Simulation summary

formula & symmetry & theory & hole effective mass at 3° from the a* axis [m_0] & hole mass 3° off the c-axis [m_0] & b-axis hole effective mass [m_0] \\
\hline
Ca2Cr2O7 & C2/m & r2SCAN+U & 6.3 & 25 & 26 \\